[ωB97M-V//ωB97X-D3(BJ)] the gas-phase abstraction MoF5 + CH3 → MoF4 + CH3F: Eckart tunnelling factor κ at 100 °C for the highest TS = 1.5, Eckart tunnelling factor κ at 200 °C for the highest TS = 1.3, Eckart tunnelling factor κ at 300 °C for the highest TS = 1.2, Eckart tunnelling factor κ at 400 °C for the highest TS = 1.1
[transition-state theory on ωB97M(2)//PBE0-D3(BJ)] gas-phase reaction Fe(iPr-amd)3 + H2O → Fe(OH)(iPr-amd)2 + HiPr-amd, iPr-amd: N,N'-diisopropylacetamidinato (remark: not checked against measurements; a ground state's spin is unsure; the barrier from the reactants' complex may be much higher): log10(k_obs/s⁻¹) under pseudo-first-order conditions, 100 Pa co-reactant, 200 °C = -3.2, log10(k_obs/s⁻¹) under pseudo-first-order conditions, 100 Pa co-reactant, 300 °C = -2.4, log10(k_obs/s⁻¹) under pseudo-first-order conditions, 100 Pa co-reactant, 400 °C = -1.9
[HSE06 on r2SCAN geometries] a-In–Ga–Zn–O with cation ratio In:Ga:Zn = 4:1:1, O atom (bonded to 2 In, 1 Ga and 1 Zn; to 3 In and 1 Ga without the defect; 2.42 Å from the defect) at an O vacancy (charge +2; the missing O was bonded to 2 In and 2 Ga; nearest metals Ga at 2.2 Å, In at 2.3 Å, In at 2.5 Å, Ga at 2.8 Å and Zn at 3.3 Å) (remark: such values missed their lab check; a learned potential made the glass; includes a lasting rearrangement of the glass): ¹⁷O quadrupolar coupling constant C_Q = 2.74 MHz
[r2SCAN meta-GGA] InGaZnO4 (amorphous, low density, 5.24 g/cm³), O atom (bonded to 1 In and 2 Zn; 3.10 Å from the defect) at an O vacancy holding two H (charge 0; as two H on metals; the missing O was bonded to 2 Ga and 1 Zn; nearest metals Zn at 1.7 Å, Ga at 2.0 Å, Ga at 2.7 Å, Zn at 2.8 Å and Zn at 3.5 Å) (remark: such values missed their lab check; a learned potential made the glass; includes a lasting rearrangement of the glass): ¹⁷O quadrupolar coupling constant C_Q = 4.01 MHz, asymmetry ηQ of the quadrupole coupling tensor = 0.63
[DFT (PBEsol)] (2×1) Si(001) with H termination everywhere else, band of the symmetric Si-H stretch of SiH2 bonded to Cl and Si (one mode per cell) at the reacting site after the step SiH2Cl2(g) → SiH2Cl* + Cl* (at the two atoms of one dimer (bare Si and bare Si)), 2.4 nm² cell (remark: not checked against measurements; the product may have lower forms; rough, from few k-points): IR intensity per cell summed over both in-plane directions = 110 km/mol
[HSE06 hybrid DFT] rhombohedral Ni3Se2 (space group R32), r2SCAN structure: ρλ along the a axis at constant λ = 15.6 ×10⁻¹⁶ Ω m², c-axis ρ₀λ figure of merit in the constant-mean-free-path approximation = 17.2 ×10⁻¹⁶ Ω m², ρ·λ (constant-MFP model, with ρ taken as 3/Tr σ) = 16.1 ×10⁻¹⁶ Ω m²
[r2SCAN on r2SCAN+rVV10 geometries] amorphous Si44N62H26 (a model of SiN:H at 20 at.% H concentration), reaction Si-N + CH3OH → Si-OCH3 + H-N of one molecule with one Si-N bond, at one 1.74 Å bond picked as typical, with the attacked Si bonded to 1 H and 3 N, and the leaving N to 3 Si at angles of 111° and 126° to the bond (remark: the same calculation in r2SCAN+rVV10 missed its lab check on reaction energies; the glass is a bond-switching model; the attacked bond doesn't fully break): energy change on reaction, starting from the free gas and the gas-free glass (negative when favoured) = 2.57 eV
[scalar-relativistic r2SCAN] an isolated pair of neutral S and Cu atoms, lowest electronic state found, relative to the separate atoms (remark: not checked against measurements): interaction energy at a separation of 1.8 Å = -2.735 eV
[B3LYP-D4/C-PCM] first transition state in the aqueous cleavage of the Si-O bond of Si(OSiH3)3-OH (a cluster model of SiO2) by acid hydrolysis with H3O⁺, 3 further explicit waters, etchant at 1 mol/L, associative path; at this point: Si-O forms: Si–O(leaving group) distance = 1.760 Å, magnitude of the imaginary vibrational frequency = 129 cm-1, interatomic distance r(Si-O) for the developing bond = 2.297 Å, ∠(forming bond, bond to LG) = 179 degrees
[DFT (PBEsol)] hexagonal Be2Re (space group P63/mmc, #194), r2SCAN structure: ballistic-limit conductance per cross-sectional area, current crossing the (0001) plane = 0.878 ×10¹⁵ S/m², ballistic-limit conductance per cross-sectional area, current crossing the (10-10) plane = 0.706 ×10¹⁵ S/m², ballistic-limit conductance per cross-sectional area, current crossing the (11-20) plane = 0.706 ×10¹⁵ S/m², ballistic-limit conductance per cross-sectional area, current crossing the (10-11) plane = 0.764 ×10¹⁵ S/m²
[rev-vdW-DF2//PBE0-D3(BJ)] gas-phase reaction Al(C2H5)2(CH3O) → Al(C2H5)2 + CH3O (remark: not checked against measurements): molar reaction enthalpy at 298 K = 457.6 kJ/mol
[PBE0-D3(BJ)//ωB97X-D3(BJ)] an intermediate of the gas-phase ligand exchange MoO2F2 + BH3 → MoH(O)2F + BH2F, singlet, with both the old and the new bonds (remark: not checked against measurements): ΔH_298 with respect to the isolated reactants = -66.7 kJ/mol
[rev-vdW-DF2] decomposition of SiH2CH3* to SiHCH3* and H* on the Sc/Si-terminated (010) surface of ScSi indexed with c < a < b (remark: this method missed its lab check; the program warned about an electronic state): activation energy (Ea) relative to the adsorbed reactant state = 0.29 eV
[r2SCAN meta-GGA] diffusion of the Al vacancy along the Σ5 (210)[001] symmetric tilt grain boundary in L12 Al3Sc (remark: not checked against measurements): defect segregation energy, E_seg, from the Al3Sc bulk to the boundary (negative for attraction) = -0.86 eV
[rev-vdW-DF2//r2SCAN+rVV10] bare (110) face of tungsten, reaction MoCl5 → MoCl4* + Cl* at a full inhibitor layer of trimethylamine (bound by NMe3 → C3H8N* + ½ H2; 3.4 per nm²), 1.48 nm² cell (remark: not checked against measurements): transition-state energy relative to the separated reactants = -3.15 eV, activation barrier from the adsorbed state = 0.28 eV, increase in TS energy caused by the inhibitor, relative to the uninhibited surface, each at its best site = 2.99 eV, energy of the adsorbed products relative to the separated reactants = -3.06 eV
[r2SCAN-D4//ωB97X-D3(BJ)] gaseous AlHEt, name: ethylhydridoaluminium (remark: not checked against measurements): vertical ionization energy = 7.40 eV, EA_vert = 0.52 eV, EA_adiab = 0.85 eV, VDE of the anion = 1.08 eV
[B2GP-PLYP-D3(BJ)//ωB97X-D3(BJ)] the gas-phase dissociative ionization e⁻ + Ga(allyl)3 → Ga(allyl)2⁺ + allyl + 2 e⁻ (remark: not checked against measurements): Eth (thermochemical, 0 K) = 8.39 eV
[r2SCAN+rVV10 with PBEsol's Born charges and ε∞] La/Al co-doped SrTiO3 perovskite (1 La replacing Sr and 1 Al replacing Ti per 4 f.u.), lowest arrangement found, (001) film clamped to the lattice of SrRuO3, space group P1, pseudocubic axes a ≤ b, single domain at 0 K and fixed strain (remark: this method missed its lab check; for one orientation of the dopants; the cell is polar, so this may be a frozen ferroelectric's response; omits the quantum motion that keeps real SrTiO3 non-polar): out-of-plane εr between E = −1 and +1 MV/cm = 56.3, change in out-of-plane polarization from 0 to 1 MV/cm, for the stiffer sign of the field = 4.87 μC/cm2, capacitive energy density at 1 MV/cm (E ⊥ film plane, stiffer bias direction) = 2.41 J/cm³
[rev-vdW-DF2] 4-layer MoS2 slab with stacking order AbA BcB CaC AbA, sites lettered from the bottom, anions in capitals (remark: not checked against measurements): electrostatic potential offset of layer 2 relative to layer 1 (averaged over each layer's atoms, layers labelled from the bottom) = -52.9 mV, electrostatic potential offset of layer 3 relative to layer 2 (averaged over each layer's atoms, layers labelled from the bottom) = -63.1 mV, electrostatic potential offset of layer 4 relative to layer 3 (averaged over each layer's atoms, layers labelled from the bottom) = -71.3 mV
[ωB97M-V/SMD//B3LYP-D4] the second transition state in the aqueous cleavage of the Ge-Si bond of Ge(SiH3)(OH)2-SiH3 (a cluster model of SiGe) by F⁻, 2 further explicit waters, etchant at 1 mol/L, associative path; at this point: Ge-Si breaks: Wiberg index of the scissile Ge–Si bond to the leaving group = 0.08, intrinsic atomic orbital partial charge on the central germanium atom = 1.33 e, IAO partial charge of the leaving silicon atom = -0.30 e
[RPBE//r2SCAN+rVV10] (0001) surface of rhenium carrying 1.0 Br per nm² on the terrace, etch step *ReBr2 + *Br → ReBr3(g) (the Re is an adatom, and takes Br from the terrace), 1.05 nm² cell (remark: not checked against measurements): forward activation barrier from an intermediate state = 1.32 eV, reverse activation energy from an intermediate = 0.25 eV
[BEEF-vdW on rescaled rev-vdW-DF2 geometries] S substituting for one Al atom at a depth of 4.7 Å in Al-terminated θ-CuAl2(001), S relaxes off the site (remark: the same calculation in rev-vdW-DF2 missed its lab check on pure metals): formation energy of substitutional S on the Al site relative to H2S(g) − H2(g) and Al(s) = 0.68 eV
[r2SCAN with semicore states] a-In–Ga–Zn–O with cation ratio In:Ga:Zn = 3:1:2, In atom (bonded to 6 O at 2.12 to 2.26 Å), defect-free, quenched sample 2 (remark: such values missed their lab check, which had only other elements; a learned potential made the glass): C_Q(¹¹⁵In) = 129 MHz
[RPBE] fcc Co, Ru on a lattice site (RuCo) (remark: this method missed its lab check): formation energy change ΔE_form for a -1.5% hydrostatic change in cell volume = 69 meV, formation energy change ΔE_form for a +1.5% hydrostatic change in cell volume = -64 meV, change in defect formation energy at -2% biaxial strain in the (111) plane = 153 meV, change in defect formation energy at +2% biaxial strain in the (111) plane = -117 meV, ΔE^f (σ ∥ [100], ε = -1%) = 13 meV, ΔE^f (σ ∥ [100], ε = +1%) = -11 meV
[scalar-relativistic MP2] isolated neutral Ni–Cu diatomic system, lowest electronic state found, relative to the separate atoms (remark: not checked against measurements; less sure, as one determinant describes the pair poorly): interaction energy at a separation of 1.2 Å = 29.75 eV
[HSE06 on r2SCAN geometries] amorphous In-Ga-Zn oxide (In:Ga:Zn = 1:3:6), Zn atom (bonded to 4 O; 3.50 Å from the defect) at an O vacancy holding one H (charge -1; as H on metal; the missing O was bonded to 1 In, 1 Ga and 1 Zn; nearest metals Ga at 2.1 Å, Zn at 2.3 Å, Zn at 3.1 Å, In at 3.4 Å and Zn at 3.5 Å) (remark: such values missed their lab check; a learned potential made the glass; it may ionize in a larger cell; metals trap two of the electrons, and in HSE06 such forms are almost never as stable as charge +1): ⁶⁷Zn C_Q = 21.1 MHz
[ωB97X-D3(BJ)] gaseous Ta(vinyl)Cl4⁺, doublet, rearranged, cation of: tetrachloro(vinyl)tantalum: Hirshfeld charge of the tantalum atom = 0.64 e, lowest Hirshfeld (stockholder) charge at any one chlorine centre = -0.02 e, highest Hirshfeld charge on any Cl atom = 0.20 e, integrated spin density on the Ta atom (Hirshfeld partitioning) = 0.42, minimum stockholder (Hirshfeld) spin population at an individual Cl atom = 0.03, max. Hirshfeld spin on any one Cl atom = 0.09
[HSE06 hybrid DFT] β-Si3N4 (space group P63/m, #176), Si-site As (AsSi), net spin 1 μB at charge 0 and 0 μB at charge -1, in a metastable form at charge -1 (remark: one charge is never the lowest (negative U); one vibration describes it poorly; such barriers missed their lab check, and real ones can be far lower): classical electron-capture energy barrier from the crossing of the configuration-coordinate curves, initial charge 0 = 0.78 eV, ΔEb for e⁻ capture (Marcus), initial charge state 0 = 0.17 eV, Marcus hole-capture barrier, q = -1 = 0.78 eV
[rev-vdW-DF2//r2SCAN+rVV10] bare TiN(100), tricarbonyl(trimethylenemethane)ruthenium adsorbed on a full inhibitor layer of butylamine (bound by BuNH2 → C4H10N* + ½ H2; 5.6 per nm²), 1.78 nm² cell (remark: not checked against measurements; its electronic state is in doubt): ΔE_ads for the molecularly adsorbed state (negative = stable) = -0.24 eV
[binary-encounter-Bethe (BEB) theory on Hartree-Fock orbitals with an ωB97M-V threshold] gaseous SbF2Br, name: bromodifluoroantimony (remark: not checked against measurements): electron-impact ionisation rate coefficient for Maxwellian electrons at kT = 2 eV = 1.5e-16 m³/s, electron-impact ionisation rate coefficient for Maxwellian electrons at kT = 3 eV = 1.4e-15 m³/s, electron-impact ionisation rate coefficient for Maxwellian electrons at kT = 5 eV = 1e-14 m³/s, electron-impact ionisation rate coefficient for Maxwellian electrons at kT = 10 eV = 5.7e-14 m³/s
[r2SCAN meta-GGA] heavily doped Ge (Fd-3m) with P substituting for 1.85% of the host atoms (8.1×10²⁰ cm⁻³), periodic array of neutral dopants, at the undoped r2SCAN lattice, no spin-orbit coupling, conduction band edge taken at L (remark: the same calculation in HSE06 missed its lab check; the band edge that is followed isn't the host's outermost in this method): computed dopant-induced band-gap change ΔEg between host-derived band edges = -0.067 eV
[RPBE on r2SCAN geometries] substitutional Na on the Ta site in amorphous Ta4N5, mean over sites (remark: not checked against measurements; a learned potential made the glass): substitutional defect formation energy (bulk Na and bulk Ta reservoirs) = 1.06 eV